Calculated properties

Within DFT (r2SCAN), La<sub>3</sub>NaO<sub>6</sub>Zn (R-3c, no. 167) is found to have an optical dielectric constant calculated with r2SCAN of 4.53.

Lu3GaO6 (Cmc21) was studied in DFT (r2SCAN), where its optical dielectric constant calculated with r2SCAN equals 3.95.

NbSeBr (R3m) was studied in DFT (r2SCAN), where its optical dielectric constant calculated with r2SCAN equals 10.71.

Within DFT (r2SCAN), ilmenite silver antimonate (R-3, no. 148) is found to have an optical dielectric constant calculated with r2SCAN of 4.31.

Within DFT (r2SCAN), AgAuS (P21/m) is found to have an optical dielectric constant calculated with r2SCAN of 9.15.

Within DFT (r2SCAN), CaAl2Se4 (I422) is found to have an optical dielectric constant calculated with r2SCAN of 5.45.

Within DFT (r2SCAN), spinel Lu<sub>2</sub>MgSe<sub>4</sub> is found to have an optical dielectric constant calculated with r2SCAN of 5.71.

Within DFT (r2SCAN), F<sub>5</sub>PbTl<sub>3</sub> (P4/nmm, no. 129) is found to have an optical dielectric constant calculated with r2SCAN of 4.17.

barium fluorosilicate (BaSiF<sub>6</sub>) (R-3m, no. 166) was studied in DFT (r2SCAN), where its optical dielectric constant calculated with r2SCAN equals 2.17.

Within DFT (r2SCAN), ClHfLuN<sub>2</sub> (P3m1, no. 156) is found to have an optical dielectric constant calculated with r2SCAN of 5.28.

Within DFT (r2SCAN), BaNa<sub>2</sub>Sn (P6<sub>3</sub>mc, no. 186) is found to have an optical dielectric constant calculated with r2SCAN of 12.69.

AgI<sub>2</sub>Na (P4/mmm, no. 123) was studied in DFT (r2SCAN), where its optical dielectric constant calculated with r2SCAN equals 4.74.

S<sub>9</sub>Te<sub>3</sub> (R3, no. 146) was studied in DFT (r2SCAN), where its optical dielectric constant calculated with r2SCAN equals 5.88.

AlH<sub>6</sub>LiMg (P321, no. 150) was studied in DFT (r2SCAN), where its optical dielectric constant calculated with r2SCAN equals 3.75.

Within DFT (r2SCAN), Y<sub>3</sub>CHSe<sub>2</sub> (P6<sub>3</sub>/mmc, no. 194) is found to have an optical dielectric constant calculated with r2SCAN of 9.83.

ordered Mg<sub>0.5</sub>Zn<sub>0.5</sub>Po (P-4m2, no. 115) was studied in DFT (r2SCAN), where its optical dielectric constant calculated with r2SCAN equals 8.38.

Within DFT (r2SCAN), Os3As2P4 (Pnnm) is found to have an optical dielectric constant calculated with r2SCAN of 16.83.

Within DFT (r2SCAN), sodium aluminate (NaAlO<sub>2</sub>) (P4<sub>1</sub>2<sub>1</sub>2, no. 92) is found to have an optical dielectric constant calculated with r2SCAN of 2.48.

FK<sub>3</sub>Te (Pm-3m, no. 221) was studied in DFT (r2SCAN), where its optical dielectric constant calculated with r2SCAN equals 3.37.

sodium aluminum fluoride (Na<sub>3</sub>AlF<sub>6</sub>) (Fm-3m, no. 225) was studied in DFT (r2SCAN), where its optical dielectric constant calculated with r2SCAN equals 1.82.

thallium calcium chloride (TlCaCl<sub>3</sub>) (Pnma, no. 62) was studied in DFT (r2SCAN), where its optical dielectric constant calculated with r2SCAN equals 3.27.

Within DFT (r2SCAN), barium trisulfide (BaS<sub>3</sub>) (P-42<sub>1</sub>m, no. 113) is found to have an optical dielectric constant calculated with r2SCAN of 5.47.

Within DFT (r2SCAN), CsLu<sub>3</sub>O<sub>5</sub> (Pnma, no. 62) is found to have an optical dielectric constant calculated with r2SCAN of 3.66.

Ag<sub>2</sub>SnTe<sub>2</sub> (P-3m1, no. 164) was studied in DFT (r2SCAN), where its optical dielectric constant calculated with r2SCAN equals 21.84.